Within r2SCAN ΔSCF, an In atom (with a share of the trapped electrons; neighbours O at 2.21 and 2.41 Å; nearest metal Zn at 3.42 Å; 3.1 Å from the defect) at interstitial H (charge -1; as a hydroxyl; nearest metals Ga at 2.4 Å, In at 2.5 Å, In at 2.7 Å, In at 2.9 Å and In at 3.1 Å) in amorphous InGaZnO4 (remark: not checked against measurements; a learned potential made the glass; metals trap two of the electrons, and in HSE06 such forms are almost never as stable as charge +1; includes a lasting rearrangement of the glass; without the cell's charged background, about 0.2 eV higher per unit of positive charge) is found to have an E_B(In 3d) − ⟨E_B(In 3d, defect-free film)⟩ of -0.27 eV.

The V_O–H_i complex in c-In2O3 (charge +1, atom: In with 5 O at 2.10 to 2.18 Å, 2.4 Å from the defect) was studied in HSE06 ΔSCF on r2SCAN geometries (remark: such values missed their lab check, which had only other elements; the H fills the vacancy), where its indium 3d core-electron binding energy minus its value at the same site in the defect-free lattice equals 0.65 eV and its In 3d binding energy minus its site-averaged value in the defect-free lattice equals 0.66 eV.